Simulation summary

| formula | case | functional | remark | quadrupole coupling C_Q of ¹⁷O [MHz] |
|---|---|---|---|---|
| a-InGaZnO4 obtained at a quenching rate of 3 K ps⁻¹ | O atom (bonded to 1 Ga and 3 Zn; 3.05 Å from the defect) at an O vacancy holding two H (charge 0; as two H on metals; the missing O was bonded to 2 In, 1 Ga and 1 Zn; nearest metals Ga at 1.7 Å, Zn at 2.0 Å, In at 2.2 Å, In at 2.6 Å and Zn at 3.3 Å) | HSE06 on r²SCAN geometries | such values missed their lab check; a learned potential made the glass | 2.55 |